- C11b MoSi2(001) slab, 3.9 Å slab: WC work function 4.46 eV [experimental value: MoSi2 (I4/mmm): work function = 4.73 eV]
- hexagonal YAuGe(11-20) slab (P63mc), 6.7 Å slab: PBE mean distance to the nearest neighbour 2.773 Å, distance between the film's outermost nuclei 5.012 Å, shortest distance between two atoms 2.671 Å
- orthorhombic ordered Hf0.5Zr0.5Si (Pmc21): MACE-MPA-0 (machine-learned potential) volume 17.3 Å³ per atom
- tetragonal TlGaSe2(100) slab (I4/mcm), 15.6 Å slab: PBEsol ionization potential 5.30 eV